DFT results

Calculations on YSc3Al8 (P3m1) with r²SCAN yield a rigidity modulus of 70.7 GPa, a tensile modulus of 169 GPa, a Poisson's ratio σ of 0.19, a density of 3.28 g cm⁻³, a bulk modulus of 91.5 GPa and an A^U of 0.05. Calculations on Br6Cs2HgIn2 (P-1) with r2SCAN+rVV10 yield an average Bader charge of Cs of 0.85 e, an average Bader charge of Hg of -0.02 e, an average Bader charge of In of 1.02 e and an average Bader charge of Br of -0.62 e. With r²SCAN, we obtain for Hf2CoCuSn2 (P3m1) a ⟨V_Bader⟩(Hf) of 15.2 Å³, a ⟨V_Bader⟩(Co) of 16.5 Å³, a ⟨V_Bader⟩(Cu) of 16.2 Å³ and a ⟨V_Bader⟩(Sn) of 23.2 Å³. Calculations on CeLi2PaSe4 (P2/m) with r²SCAN yield an average volume per atom of 25 Å3/atom. Calculations on spinel Al2HgS4 with r²SCAN yield a compression modulus of 88 GPa. Calculations on BaGe2HfO7 (C2) with r2SCAN shifted to the HSE06 gap yield a n(589 nm) at 20° from c of 1.81, an index of refraction along b at a wavelength of 589 nm of 1.84 and a refractive index for 589 nm light polarised at an angle of 29° to the a-axis of 1.86. Calculations on C10H9ClO3 (P-1) with r2SCAN+rVV10 shifted to the HSE06 gap yield a refractive index for 589 nm light polarised at an angle of 47° to the a-axis of 1.57, a n(589 nm) at 36° from c of 1.94 and a 589 nm refractive index along an indicatrix axis inclined at 39° to b of 2.36. Calculations on YSc5 (P-62m) with r²SCAN yield a rigidity modulus of 33.8 GPa, a tensile modulus of 83.8 GPa, a Poisson's ratio σ of 0.24, a density of 3.30 g cm⁻³, a bulk modulus of 53.3 GPa and an A^U of 0.17. With r²SCAN, we obtain for tau-phase B6Ni21Tm2 a free-carrier plasma frequency of 2.77 eV, a root mean square (RMS) electron velocity on the Fermi surface of 2.54 ×10⁵ m/s, a product of resistivity and mean free path of 19.5 ×10⁻¹⁶ Ω m² and a degree of transport spin polarisation of 27 %. With r²SCAN, we obtain for IrNi3 (C2/m) a C44 of 157 GPa, a C55 of 110 GPa, a C66 of 96.6 GPa, a C15 of 12.6 GPa, a C25 of 19.5 GPa and a C35 of -53.4 GPa. With r²SCAN, we obtain for HfMg2Pt9 (P4/mmm) a product of resistivity and electron mean free path along the least favourable axis of 15.3 ×10⁻¹⁶ Ω m². Calculations on PuRb2Se4Sn (P2/m) with r2SCAN+rVV10 yield a VB1–VB2 splitting in the spin channel of the VBM of 0.00 eV. Calculations on RbPb2BiO4 (C2) with r²SCAN yield an average Bader charge of Rb of 0.84 e, an average Bader charge of Pb of 1.21 e, an average Bader charge of Bi of 1.74 e and an average Bader charge of O of -1.25 e. Calculations on Au2Mg3 (P-3m1) with r²SCAN yield a bandwidth of hyperbolic dispersion of 0.00 eV and an avg. Im ε_inter for λ from 800 to 2500 nm of 19. With r²SCAN, we obtain for fluorcaphite (Ca4FO12P3Sr) an average Bader charge of Sr of 1.66 e, an average Bader charge of Ca of 1.67 e, an average Bader charge of P of 3.86 e, an average Bader charge of O of -1.59 e and an average Bader charge of F of -0.85 e. Calculations on CrF3 (chromic fluoride) (P4/mbm) with r2SCAN+U yield a hole effective mass mh* in the (001) plane of 7.4 m₀ and a hole effective mass along [001] of 3.5 m₀. Calculations on Ca3MgIn2 (P4/mmm) with r²SCAN yield an ε2 at 3 eV excluding the intraband (Drude) term of 7.2 and an ε2 at 5 eV excluding the intraband (Drude) term of 3.5. Calculations on Y3Sc4Pd4 (Immm) with r²SCAN yield a g(EF) of 0.96 per eV per atom. With r²SCAN, we obtain for F4LiTl (I4_1/a) a Vzz(Li) of 0.111 ×10²¹ V/m², an EFG asymmetry parameter η at the Li site of 0.00, a magnitude of e²qQ/h at the Li site of 0.107 MHz, a maximum lithium nuclear quadrupole resonance (NQR) frequency of 0.054 MHz, a Vzz(Tl) of -2.42 ×10²¹ V/m² and an EFG asymmetry parameter η at the Tl site of 0.00. Calculations on AuBaBiSr (F-43m) with r2SCAN+rVV10 shifted to the HSE06 gap yield a static refractive index n(0) of 4.34, a high-frequency dielectric constant of 18.9, a n at 589 nm of 3.48, an energy at which direct absorption first reaches 1 per micrometre of 1.16 eV, a calculated excess of the optical onset over the energy gap of 0.46 eV and an energy at which direct absorption first reaches 10 per micrometre of 1.18 eV. Calculations on CeIN (P4/nmm) with r2SCAN+rVV10 yield a calculated spin-orbit-corrected direct band-gap energy of 1.08 eV. Calculations on Au4Sc2Zn2Zr (Amm2) with r²SCAN yield a Vzz(Sc) of -1.35 ×10²¹ V/m², an EFG asymmetry parameter η at the Sc site of 0.71, a magnitude of e²qQ/h at the Sc site of 7.18 MHz, a maximum scandium nuclear quadrupole resonance (NQR) frequency of 1.46 MHz, a Vzz(Zr) of -1.72 ×10²¹ V/m² and an EFG asymmetry parameter η at the Zr site of 0.00. Calculations on AuBa2 (Fm-3m) with r²SCAN yield a g(EF) of 1.20 per eV per atom. With r²SCAN, we obtain for STi2Zr (Cmcm) a first-neighbor distance r(Ti–S) of 2.50 Å and a first-neighbor distance r(Zr–S) of 2.71 Å. With r²SCAN, we obtain for Nb5Ru (Cmmm) a first-neighbor distance r(Nb–Ru) of 2.76 Å and a NN Nb–Nb separation of 2.79 Å. Calculations on FeMg2O3 (P-1) with HSE yield a calculated Eg (direct) of 3.45 eV. Calculations on GeHoRh (Pnma) with r²SCAN yield a C44 of 77.5 GPa, a C55 of 58.8 GPa and a C66 of 68.9 GPa. With r²SCAN, we obtain for YF3 (yttrium(III) fluoride) (Cmcm) an electron effective mass mn* (density of states) of 1.6 m₀, an effective DOS Nc (T = 300 K) of 5e+19 cm^-3, an energy offset of the second conduction band from the first of 0.49 eV, an effective mass of a hole (m*h) of 4.6 m₀, a valence band DOS mass of 6.9 m₀ and an effective density of states for holes at room temperature of 4.5e+20 cm^-3. With r²SCAN, we obtain for RhRuV (P6_3/mmc) a real part ε1 of the complex permittivity for 633 nm light of 4.1 and an imaginary relative permittivity (2nk) at 633 nm of 69. Calculations on AlPtSrZn2 (Imm2) with r²SCAN yield a product of resistivity and electron mean free path along the least favourable axis of 26.6 ×10⁻¹⁶ Ω m². Calculations on Ga6RhSr (P4/mmm) with r²SCAN yield an average Bader charge of Sr of 1.35 e, an average Bader charge of Rh of -1.04 e and an average Bader charge of Ga of -0.05 e. Calculations on AsBiCs4Cu2 (Amm2) with r2SCAN+rVV10 yield an energy separation between the two highest valence bands of 0.06 eV.